Computed values

Ta4Ru2NiAl9 (P4mm), -1.5% biaxial strain in the (001) plane by DFT-HSE06 => computed energy band gap 0.00 eV
Nb3Mo2Cu (P4/mmm) by DFT-r2SCAN => D_calc 9.158 g/cm3, mean nearest-neighbour (NN) spacing 2.747 Å, length of lattice vector a 3.250 Å, c-axis lattice parameter 9.172 Å, average nearest-neighbor distance at the 14-coordinate Nb site 2.943 Å